DFT results

- gaseous VO2, name: vanadium dioxide: ωB97M-V without VV10//ωB97X-D3(BJ) dipole moment 5.93 D
- rhombohedral aluminum fluoride, B_i, chemical potentials referenced to the elemental phases: rev-vdW-DF2 with HSE06 band edges (remark: a lower state may be missing; not checked against measurements) formation energy with Fermi level in mid gap 4.21 eV, most stable charge with Fermi level in mid gap 1 e
- MoO2(NH2)⁺ + Cl + 2e⁻ channel in electron ionization of gaseous MoO2Cl(NH2): ωB97M-V//ωB97X-D3(BJ) (remark: not checked against measurements) thermochemical threshold energy at 0 K 12.81 eV
- clean (100) surface of TiN, reaction Ru(tmm)(CO)3 → Ru(tmm)(CO)2* + CO* (Ru(tmm)(CO)3 = tricarbonyl(trimethylenemethane)ruthenium) at a full inhibitor layer of CF3COOH (bound by CF3COOH → C2O2F3* + ½ H2; 5.6 per nm²), less one molecule per cell,, 1.78 nm² surface unit cell: r²SCAN+rVV10 (remark: not checked against measurements; from a constrained structure, not a true saddle) transition-state energy (relative to the separated reactants) 0.31 eV, shift of the transition-state energy by the inhibitor (inhibited less uninhibited surface, each at its best site) 1.08 eV